Computed values

[r2SCAN+SOC] SrMg2Rh (R3m), (11-20) surface, 4.6 Å film: mean density of states in a window of roughly ±0.2 eV centred on E_F = 0.492 states/eV per atom
[HSE06] In6AuPd5 (P2/m, monoclinic), (001)-oriented surface, 14.0 Å thick film: mean density of states in a window of roughly ±0.2 eV centred on E_F = 0.275 states/eV per atom
[PBEsol] Ca2Ni (Pnma), (010) surface, 3.9 Å film: mean density of states in a window of roughly ±0.2 eV centred on E_F = 0.803 states/eV per atom
[PBEsol] Nb4Ru5Co (C2/m), (100) surface, 13.3 Å film: mean density of states in a window of roughly ±0.2 eV centred on E_F = 0.706 states/eV per atom
[PBEsol] MoTa3 (I4/mmm, tetragonal), (100)-oriented surface, 6.9 Å thick film (remark: doubtful): mean density of states in a window of roughly ±0.2 eV centred on E_F = 1.124 states/eV per atom
[PBEsol] TiTa2C2 (C2/c), (110) surface, 8.8 Å film: mean density of states in a window of roughly ±0.2 eV centred on E_F = 0.508 states/eV per atom
[HSE06] PtFeTi2 (P4/mmm, tetragonal): mean density of states in a window of roughly ±0.2 eV centred on E_F = 0.546 states/eV per atom, average electron speed at the Fermi level = 3.499 10⁵ m/s
[r2SCAN+D3(BJ)] TiSTe (R-3m, rhombohedral): mean density of states in a window of roughly ±0.2 eV centred on E_F = 0.366 states/eV per atom
[r2SCAN] Co2TaTi (P4/mmm, tetragonal), (110)-oriented surface, 4.0 Å thick film: mean density of states in a window of roughly ±0.2 eV centred on E_F = 0.977 states/eV per atom
[PBEsol] UCuPO (P4/nmm), (100) surface, 7.4 Å film: mean density of states in a window of roughly ±0.2 eV centred on E_F = 1.215 states/eV per atom, spin polarization near the Fermi level = 90.30 %, largest local spin magnetic moment μ_spin = 1.546 μB
[HSE12s] Ti6ZrGe4 (R-3m, rhombohedral), (0001)-oriented surface, 7.0 Å thick film: mean density of states in a window of roughly ±0.2 eV centred on E_F = 0.795 states/eV per atom
[PBEsol] PtRh (I4_1/amd, tetragonal), (110)-oriented surface, 8.2 Å thick film: mean density of states in a window of roughly ±0.2 eV centred on E_F = 1.969 states/eV per atom
[r2SCAN] ErSF (P4/nmm, tetragonal) (remark: not the ground state): mean density of states in a window of roughly ±0.2 eV centred on E_F = 1.605 states/eV per atom, spin polarization near the Fermi level = -97.75 %, largest local spin magnetic moment μ_spin = 2.793 μB
[HSE06] VNb2HfC4 (I4/mmm, tetragonal), (100)-oriented surface, 6.6 Å thick film: mean density of states in a window of roughly ±0.2 eV centred on E_F = 0.305 states/eV per atom
[HSE06] Ga2Co4Ca3 (C2/m, monoclinic), (001)-oriented surface, 7.7 Å thick film (remark: doubtful): mean density of states in a window of roughly ±0.2 eV centred on E_F = 0.331 states/eV per atom, spin polarization near the Fermi level = 0.03 %
[r2SCAN] ZnRu2La6 (C2/m, monoclinic), (010)-oriented surface, 10.5 Å thick film: mean density of states in a window of roughly ±0.2 eV centred on E_F = 0.946 states/eV per atom
[SOGGA] TiZrC (C2/m, monoclinic): mean density of states in a window of roughly ±0.2 eV centred on E_F = 0.598 states/eV per atom
[MVS] TiHfC2 (Pmmn, orthorhombic), (100)-oriented surface, 9.5 Å thick film: mean density of states in a window of roughly ±0.2 eV centred on E_F = 0.252 states/eV per atom
[PBEsol] Au4Nb, film with its surfaces parallel to the (0001) planes, film thickness ~12 Å, {111}-oriented with respect to the parent cubic axes, Ni in place of the outermost Au: mean density of states in a window of roughly ±0.2 eV centred on E_F = 1.752 states/eV per atom, spin polarization near the Fermi level = -64.87 %, largest local spin magnetic moment μ_spin = 0.627 μB
[HISS] YCaSeS (R3m, rhombohedral), (11-20)-oriented surface, 9.9 Å thick film: mean density of states in a window of roughly ±0.2 eV centred on E_F = 0.473 states/eV per atom
[PBEsol] ZnHf2N (R-3m, rhombohedral), (11-20)-oriented surface, 4.8 Å thick film: mean density of states in a window of roughly ±0.2 eV centred on E_F = 0.537 states/eV per atom
[PBEsol] WTl2Cl4Br2 (C2/m, monoclinic): mean density of states in a window of roughly ±0.2 eV centred on E_F = 1.065 states/eV per atom
[r2SCAN] AlIn4Ti5 (P4/mmm, tetragonal), (101)-oriented surface, 8.7 Å thick film: mean density of states in a window of roughly ±0.2 eV centred on E_F = 0.854 states/eV per atom
[r2SCAN] Pt2Co (I4_1/amd, tetragonal), (001)-oriented surface, 5.7 Å thick film: mean density of states in a window of roughly ±0.2 eV centred on E_F = 0.954 states/eV per atom, spin polarization near the Fermi level = -57.39 %, largest local spin magnetic moment μ_spin = 2.317 μB
[vdW-DF-cx] ZnNiHfMg (F-43m, cubic), (110)-oriented surface, 4.4 Å thick film (remark: doubtful): mean density of states in a window of roughly ±0.2 eV centred on E_F = 0.796 states/eV per atom
[r2SCAN] NiPdCo3 (Cmcm, orthorhombic), (001)-oriented surface, 8.1 Å thick film: mean density of states in a window of roughly ±0.2 eV centred on E_F = 0.840 states/eV per atom, spin polarization near the Fermi level = -66.07 %, largest local spin magnetic moment μ_spin = 2.134 μB
[HSE06] Cu5Ge (Cmmm, orthorhombic), (100)-oriented surface, 7.3 Å thick film: mean density of states in a window of roughly ±0.2 eV centred on E_F = 0.251 states/eV per atom
[PBEsol] platinum monoboride (P-3m1, trigonal), (10-10)-oriented surface, 13.3 Å thick film: mean density of states in a window of roughly ±0.2 eV centred on E_F = 0.210 states/eV per atom
[HSE06] TiWSi2C4 (P3m1, trigonal), (11-20)-oriented surface, 4.7 Å thick film: mean density of states in a window of roughly ±0.2 eV centred on E_F = 0.102 states/eV per atom
[r2SCAN+SOC] LaMg8 (I4/mmm, tetragonal), (110)-oriented surface, 20.3 Å thick film: mean density of states in a window of roughly ±0.2 eV centred on E_F = 0.516 states/eV per atom
[PBEsol] CuCo4Ti5 (P4/mmm, tetragonal), (110)-oriented surface, 8.3 Å thick film: mean density of states in a window of roughly ±0.2 eV centred on E_F = 1.026 states/eV per atom, largest local spin magnetic moment μ_spin = 0.000 μB
[HSE06] TiNbVIr, (110) film, about 13 Å thick: mean density of states in a window of roughly ±0.2 eV centred on E_F = 0.597 states/eV per atom